Task: estimate the r²SCAN result for TaNbMn2 (space group #225).
Answer: abs. cross section per particle volume (small sphere in water, 400–700 nm) 6.8 μm²/μm³ and abs. cross section per particle volume (small sphere in water, 700–1350 nm) 2.0 μm²/μm³

Task: estimate the r²SCAN result for Fe2Pd4Au3 (space group #12).
Answer: enthalpy of formation -0.1 eV/atom

Q: What does r²SCAN give for SrCaRh2Ge2 (space group P4mm)?
A: The optical dielectric constant (real part, 633 nm) is 1.2 and the absorptive part ε_2 of the complex permittivity for 633 nm light is 17.

Task: estimate the r²SCAN result for La2Pt4ZnGa3 (space group #115).
Answer: La 5d contribution to N(E_F) in states per eV per La atom 1.05, La 4f contribution to N(E_F) in states per eV per La atom 0.13, Pt 5d contribution to N(E_F) in states per eV per Pt atom 0.48, Zn 3d contribution to N(E_F) in states per eV per Zn atom 0.016, Ga 4s contribution to N(E_F) in states per eV per Ga atom 0.058 and Ga 4p contribution to N(E_F) in states per eV per Ga atom 0.68

Q: What does r²SCAN give for HfNb2Ga2 (space group #127)?
A: The average net Bader charge per Hf atom is 1.11 e, the average net Bader charge per Nb atom is 0.55 e and the average net Bader charge per Ga atom is -1.10 e.

Q: What does r²SCAN give for EuRu2Si2 (space group #139)?
A: The elastic constant C11 is 243 GPa, the elastic constant C12 is 94.5 GPa, the elastic constant C13 is 62.3 GPa, the elastic constant C33 is 140 GPa, the elastic constant C44 is 72.0 GPa and the elastic constant C66 is 113 GPa.

Task: estimate the r²SCAN result for Ti5Zn2C3 (space group R-3m) (remark: metallic, and in good metals electrons carry most of the heat).
Answer: B/G 1.58, longitudinal sound velocity 7.19 km/s, transverse acoustic velocity 4.21 km/s, mean acoustic wave velocity 4.67 km/s, characteristic Debye temperature Θ 591 K and κ_L,min 1.6 W/mK

Q: What does r²SCAN give for TaNiAl (space group Imma)?
A: The average net Bader charge per Ta atom is 0.58 e and the average net Bader charge per Ni atom is -1.67 e.

Task: estimate the r²SCAN result for Mo2Rh (space group #139).
Answer: theoretical energy band gap 0.0 eV

Q: What does r²SCAN give for Ta5Ru6Cu (space group #71)?
A: The elastic constant C44 is 112 GPa, the elastic constant C55 is 56.2 GPa and the elastic constant C66 is 113 GPa.

Task: estimate the r²SCAN result for Co4Ni15Ir (space group #123).
Answer: mean atomic volume 11 Å^3/atom

Q: What does r²SCAN give for Rh2AgSn4 (space group #166)?
A: The number of 5p electrons per tin atom in filled states is 2.5 and the occupied Sn 5p band centre relative to E_F is -3.30 eV.

Q: What does r²SCAN give for Np6PuN12 (space group R-3)?
A: The mean atomic volume is 14 Å^3/atom.

Q: What does r²SCAN give for PuGe2 (space group #141)?
A: The average net Bader charge per Pu atom is 1.31 e and the average net Bader charge per Ge atom is -0.66 e.

Q: What does r²SCAN give for Zr4SiC2 (space group Cmcm)?
A: The bulk modulus is 168 GPa.

Q: What does r²SCAN give for MgPd2Sn (space group P4/mmm)?
A: The Fermi-level density of states is 0.32 per eV per atom.

Q: What does r²SCAN give for Y3Ru2Ga3 (space group #63)?
A: The average net Bader charge per Y atom is 1.58 e, the average net Bader charge per Ru atom is -1.34 e and the average net Bader charge per Ga atom is -0.69 e.

Q: What does r²SCAN+rVV10 give for NaInNpS4 (space group #74)?
A: The V_zz at the Na nucleus is -0.45 ×10²¹ V/m², the (V_xx − V_yy)/V_zz at the Na site is 0.05, the size of the Na NMR quadrupolar coupling C_Q is 1.13 MHz, the highest NQR transition frequency for Na is 0.568 MHz, the V_zz at the In nucleus is 6.32 ×10²¹ V/m² and the (V_xx − V_yy)/V_zz at the In site is 0.43.

Task: estimate the HSE result for LiTiF5 (space group #15).
Answer: theoretical energy band gap 6.4 eV

Q: What does r²SCAN+U give for BaW2O6 (space group C2/m)?
A: The band gap pressure coefficient is -12.7 meV/GPa, the theoretical slope of E_g versus the natural logarithm of volume is 1.05 eV, the theoretical volume deformation potential of the minimum direct band gap is 0.71 eV, the volume dependence of the magnetic moment, ∂ln m/∂ln V is 0.11 and the bulk modulus (K) is 82.4 GPa.

Task: estimate the HSE result for Sr2CeN2Cl2 (space group #139).
Answer: theoretical energy band gap 2.6 eV

Task: estimate the r²SCAN result for LuFe2B2 (space group #139).
Answer: Lu 5d contribution to N(E_F) in states per eV per Lu atom 0.28, Lu 4f contribution to N(E_F) in states per eV per Lu atom 0.008, Fe 3d contribution to N(E_F) in states per eV per Fe atom 0.38 and B 2p contribution to N(E_F) in states per eV per B atom 0.21

Task: estimate the r²SCAN result for Ba2AgIn3Ge4 (space group P-4m2).
Answer: number of 5p electrons per barium atom in filled states 6.0, occupied Ba 5p band centre relative to E_F -14.23 eV, number of 4d electrons per silver atom in filled states 9.8, occupied Ag 4d band centre relative to E_F -4.81 eV, number of 5s electrons per indium atom in filled states 1.1 and occupied In 5s band centre relative to E_F -6.29 eV

Task: estimate the r²SCAN result for the Mössbauer hyperfine parameters of 151Eu in EuYRh2B2N2 (space group #99).
Answer: isomer shift (IS) at the Eu site relative to EuF3 -5.8 mm/s